Calculated properties

[r²SCAN] BN, isolated sheet: conduction band minimum below the vacuum level = 0.8 eV
[GGA-PBE] ordered Hf₀.₄Zr₀.₆S₂, isolated sheet, biaxially strained in plane by -2.4%: conduction band minimum below the vacuum level = 5.3 eV
[GGA-PBE] Pb₂Sn₂I₇Br, isolated sheet, biaxially strained in plane by +1% (remark: doubtful): conduction band minimum below the vacuum level = 4.1 eV
[WC] GeSe, sheet, +0.8% uniaxial strain along a shortest lattice vector: conduction band minimum below the vacuum level = 3.5 eV
[GGA-PBE] PbBr2, sheet: conduction band minimum below the vacuum level = 4.3 eV
[HSE06@PBE] CaH2O2, sheet, -1.5% biaxial strain in its plane: conduction band minimum below the vacuum level = 1.0 eV
[GGA-PBE] BiSb₅Te₉, isolated sheet: conduction band minimum below the vacuum level = 4.4 eV
[GGA-PBEsol] indium telluride InTe, isolated sheet, in the InSe lattice: conduction band minimum below the vacuum level = 3.7 eV